## AlH(CH3) adsorbed on the PF3-precovered (3.2 nm⁻²), Al/Ni-terminated NiAl(110) surface, periodic surface cell of 0.94 square nanometres
rev-vdW-DF2 results
remark: this method missed its lab check on clean surfaces
formation energy (against Al(s) and CH4(g)): -0.65 eV
change in adsorption energy from the clean surface (positive if weaker): -0.16 eV